{"compound": "8H-carborundum", "space_group": "P63mc", "system": "under biaxial strain of +3% in the (10-10) plane, other dimensions fixed", "experimental value": "unstrained SiC (3C, F-43m): smallest direct gap 6.0 eV (298 K)", "method": "HSE06@PBE", "calculated minimum direct band gap [eV]": 3.820}
{"compound": "Al3B5N6P2", "space_group": "P3m1", "method": "HSE06", "calculated minimum direct band gap [eV]": 0.553}